Simulation summary

GGA-PBEsol run on ScRu2As2 (I4/mmm) finished: formation energy = -0.57 eV atom⁻¹
LC-ωPBE+SOC run on Pb4SnSe2Te3 (I4mm) finished: calculated bandgap energy = 2.38 eV
MACE-MPA-0 (machine-learned potential) run on Ga2Al2NP3 (P3m1), +1.5% uniaxial strain along [0001] finished: strain energy per atom = 2.094 meV per atom, uniaxial stress (tension positive) = 2.449 GPa
v2-sregTM run on CoNi2Ge (P4/mmm), on the lattice of CoNi2Sn finished: DOS near E_F (about ±0.2 eV) = 0.530 states/eV per atom, avg. Fermi velocity v_F = 1.870 10⁵ m/s, spin polarization near E_F = -50.58 %, maximum local spin moment = 0.989 μB
M05-2X run on GdCN2F (Cmcm), on the lattice of LaCN2F finished: calculated bandgap energy = 6.82 eV
GGA-PBEsol run on Pb2BiTaO6 (C2/m) finished: min. Pb–1NN distance = 2.488 Å, longest Pb bond length in the first coordination shell = 2.658 Å
GGA-PBEsol run on Ga2Al5P4As3 (R3m), on the lattice of In2Al5P4As3 (remark: doubtful) finished: CBM effective mass = 0.09 m₀
r²SCAN run on Al2Co (I4_1/amd) finished: mean atomic volume = 13.6 Å³/atom